When 36.1La2O3–54.4ZrO2–9.5GeO2 glass (mol%) is calculated with r2SCAN+rVV10 (remark: a learned potential made the glass), the clamped-ion relative permittivity is 4.34 and the static permittivity ε_s is 23.2. We ran r2SCAN+rVV10 on amorphous Si27Al21Te52 oxide (remark: a learned potential made the glass) and found that its clamped-ion relative permittivity is 3.37 and its static permittivity ε_s is 10.3. When 37Ta2O5–34.2SiO2–28.8ZrO2 glass (mol%) is calculated with r2SCAN+rVV10 (remark: a learned potential made the glass), the clamped-ion relative permittivity is 3.77 and the static permittivity ε_s is 14.7. We ran r2SCAN+rVV10 on 24.2In2O3-39.8ZnO-36SnO2 glass (mol%) (remark: a learned potential made the glass) and found that its clamped-ion relative permittivity is 4.42 and its static permittivity ε_s is 15.7. We ran r2SCAN+rVV10 on 54.1HfO2–17.6Al2O3–28.2SiO2 glass (mol%) (remark: a learned potential made the glass) and found that its clamped-ion relative permittivity is 3.37 and its static permittivity ε_s is 11.4. When amorphous Si84Ba6Al5B5 oxynitride with 41% N is calculated with r2SCAN+rVV10 (remark: a learned potential made the glass), the clamped-ion relative permittivity is 2.94 and the static permittivity ε_s is 6.70. When Al0.56Hf0.44O0.772N0.632 glass is calculated with r2SCAN+rVV10 (remark: a learned potential made the glass), the clamped-ion relative permittivity is 4.62 and the static permittivity ε_s is 16.2. We ran r2SCAN+rVV10 on 34.2Al2O3–65.8HfO2 glass (mol%) (remark: a learned potential made the glass) and found that its clamped-ion relative permittivity is 3.64 and its static permittivity ε_s is 13.7. We ran r2SCAN+rVV10 on 60B2O3–40Al2O3 glass (mol%) (remark: a learned potential made the glass) and found that its clamped-ion relative permittivity is 2.43 and its static permittivity ε_s is 5.28. We ran r2SCAN+rVV10 on amorphous Zn77Sn23 oxide (remark: a learned potential made the glass) and found that its clamped-ion relative permittivity is 4.27 and its static permittivity ε_s is 13.5. When amorphous In45Zn32Ge23 oxide is calculated with r2SCAN+rVV10 (remark: a learned potential made the glass), the clamped-ion relative permittivity is 4.00 and the static permittivity ε_s is 13.1. We ran r2SCAN+rVV10 on 67SiO2–13.6Al2O3–19.3BaO glass (mol%) (remark: a learned potential made the glass) and found that its clamped-ion relative permittivity is 2.46 and its static permittivity ε_s is 7.36.